## Al substituting for Hf at the 180° domain wall on (010) in ferroelectric orthorhombic (Pca2_1) Hf0.5Zr0.5O2, with the tetragonal pattern kept and the polar layers in register, cations ordered in planes that alternate along c, at +1% biaxial strain across the polar axis, charge -1, defect at (0, 0, 0) of the non-polar parent's cell, one defect per 53 Å² of wall, wall moving with oxygen staying in its cation tetrahedron
HSE06 on r2SCAN+rVV10 geometries results
remark: not checked against measurements
energy barrier for moving the defect-free domain wall over the same wall area: 0.206 eV

## calcium and tungsten co-doped tetragonal-phase Hf0.5Zr0.5O2 (P42/nmc), at 6.25% and 6.25% of cation sites, respectively, cell and ions relaxed to zero stress, single Hf14Zr14Ca2W2O64 SQS cell
HSE06 on r2SCAN+rVV10 geometries results
remark: the same calculation in r2SCAN+rVV10 missed its lab check; the tetragonal cell is distorted, and is tetragonal only on average
energy above the polar orthorhombic phase (Pca2_1): 0.5 meV per formula unit

## bare Ge(100), with buckled dimers (p(2×2)), O atom (bonded to 2 Ge of the surface) of reacted N2O (split into N2 (with no bond to the surface) and O (on Ge)), coverage 0.78 per nm²
r2SCAN on r2SCAN+rVV10 geometries results
remark: other products may be lower
ground-state partial charge on O from Bader analysis: -1.24 e
final-state Bader charge of O, including the core-hole charge: -0.78 e
increase in the adsorbate's Bader electron population with the core hole (an overestimate of the charge transfer): 0.52

## amorphous InGaZnO4 of low density (4.75 g/cm³), O atom (bonded to 1 In, 1 Ga and 1 Zn; 3.82 Å from the defect) at interstitial H (charge -1; as H on metal; nearest metals In at 1.8 Å, Ga at 2.8 Å, In at 3.1 Å, In at 3.1 Å and Zn at 3.2 Å)
LAK on r2SCAN geometries results
remark: such values missed their lab check; a learned potential made the glass; usually not the lowest form at this charge
¹⁷O QCC (C_Q): 3.01 MHz

## the gas-phase dissociation SnH2⁺ (in loosely held pieces) → SnH + H⁺
ωB97M-V//ωB97X-D3(BJ) results
remark: not checked against measurements
energy change on dissociation at 0 K: 8.32 eV

## single Ni atom on freestanding 1H-WS2 monolayer with two adjacent S vacancies in the top S layer
r2SCAN+rVV10 results
remark: this method missed its lab check
adsorption energy at the most stable site, relative to the isolated atom (positive = bound): 4.28 eV
E_TS − E_free atom for penetration through the sheet: -0.58 eV
energy at the most stable site relative to bulk Ni: 0.57 eV
energy relative to bulk Ni at the transition state for passing through: 4.27 eV
energy of the most strongly bound site measured from the adatom state on the pristine sheet: -1.28 eV
energy of the penetration transition state referenced to the adatom on the pristine sheet: 2.41 eV

## Lu4Rh7Ge6 in Im-3m, r2SCAN structure
PBEsol + Boltzmann transport with a constant mean free path results
remark: the same calculation in r2SCAN missed its lab check; the mean Hall coefficient's sign depends on the scattering that is assumed
Hall carrier density at 295 K from the absolute value of the average Hall coefficient: 1.22 ×10²² cm⁻³
Hall mobility at 295 K normalized to a 1 nm mean free path: 2.43 cm2/V·s

## H-transfer step from adsorbed CH2C(C)O to the Rh(211) surface, CH2C(C)O* → CHC(C)O* + H*
non-spin-polarized r2SCAN+rVV10//rev-vdW-DF2 results
remark: the same calculation in rev-vdW-DF2 missed its lab check; these minima needn't be the lowest
E_TS − E_min, with min the local minimum just before the transition state: 0.264 eV
reverse activation energy relative to the adjacent product-side local minimum: 0.685 eV